Calculations on the exchange of a solute Nb atom with a neighboring Ru vacancy in elemental ruthenium (space group P6_3/mmc) (2.64 Å jump with fractional vector 0.33, 0.67, 0.5) with PBEsol + a wind-force scattering model (remark: the same calculation in r2SCAN missed its lab check; its sign is often wrong in transition metals) yield an electron-wind coefficient K, the wind's effective charge times the resistivity (negative if pushed along the electron flow) (current along the jump) of 108 μΩ cm.